With HSE06 hybrid DFT, we obtain for the point defect Ta_Al in alpha-aluminium oxide (R-3c) (charge +1, spin 1/2, about C1 symmetry, nucleus: Al with 6 O at 1.85 to 1.98 Å, 3.59 Å from the atom with the most spin) a ²⁷Al quadrupolar coupling constant of 1.76 MHz, a quadrupolar asymmetry parameter η_Q of 0.36, a Voronoi spin population of the atom of 0.004 electrons, a PAW-sphere s spin population of the atom of 0.002 electrons, an integrated p spin density inside the atomic PAW sphere of 0.002 electrons and a d-orbital spin population in the atom's PAW sphere of 0.001 electrons.

Calculations on a C_N-Be_Al pair in wurtzite aluminium nitride (charge +1, spin 1/2, about Cs symmetry, nucleus: Al with 4 N at 1.87 to 2.02 Å, 3.0 Å from the atom with the most spin, mean of 2 alike) with DD-PBE0 on HSE06 geometries (remark: this charge is never the stable one) yield a ²⁷Al quadrupolar coupling constant of 9.51 MHz and a Voronoi spin population of the atom of 0.017 electrons.